[optB88-vdW//r2SCAN+rVV10] hydroxylated monoclinic HfO2(-111), with 2.3 terminal OH and 2.3 bridging OH per nm², reaction Mo(CO)6 → Mo(CO)5* + CO, 1.31 nm² cell (remark: not checked against measurements): reaction energy to the adsorbed products, relative to the separated reactants = -0.61 eV, net reaction energy with reactants and products at infinite separation = 0.02 eV, reaction energy for desorption of the gaseous product = 0.63 eV